LiZr4TiGe4 (P4/m, no. 83)
functional: DFT-PBEsol
density of electronic states g(E) within roughly 0.2 eV on either side of the Fermi level: 0.505 states/eV per atom
Voigt–Reuss–Hill shear modulus: 84.50 GPa
E_Hill: 206.1 GPa
C11: 214.1 GPa
C12: 56.56 GPa
C13: 88.12 GPa

Nb7Ru (Im-3m, no. 229), +1.5% [001] uniaxial strain
functional: DFT-PBEsol
density of electronic states g(E) within roughly 0.2 eV on either side of the Fermi level: 1.049 states/eV per atom
E_strained − E_unstrained: 2.645 meV atom⁻¹
σ_uniaxial (tensile > 0): 3.286 GPa

Ag7Al3 (C2/m, no. 12), [001]–[010] shear strain: +1.5%
functional: DFT-r2SCAN
remark: doubtful
density of electronic states g(E) within roughly 0.2 eV on either side of the Fermi level: 0.229 states/eV per atom

ScTaCoZn (P4mm, no. 99)
functional: DFT-PBEsol
density of electronic states g(E) within roughly 0.2 eV on either side of the Fermi level: 0.740 states/eV per atom
Fermi velocity averaged over the Fermi surface: 2.596 10⁵ m/s

Ru2Co2Ag (I4mm), on the lattice of Ru2Co2Cu
functional: DFT-HSE06
remark: doubtful: it relaxed to a cell whose proportions differ from the given one's by over 8%
density of electronic states g(E) within roughly 0.2 eV on either side of the Fermi level: 0.352 states/eV per atom
spin polarisation in the vicinity of the Fermi level: -26.12 %
highest spin magnetic moment among all atomic sites: 2.277 Bohr magnetons

AgCu3Sn3 (I4mm, no. 107)
functional: HSE12s
density of electronic states g(E) within roughly 0.2 eV on either side of the Fermi level: 0.331 states/eV per atom

ordered Ge0.8Si0.2C (Cm, no. 8), +1% [010] uniaxial strain
functional: GFN1-xTB (tight binding)
density of electronic states g(E) within roughly 0.2 eV on either side of the Fermi level: 0.115 states/eV per atom

Ga5N2P2Sb (I-4m2)
functional: DFT-HSE06
remark: doubtful
density of electronic states g(E) within roughly 0.2 eV on either side of the Fermi level: 0.087 states/eV per atom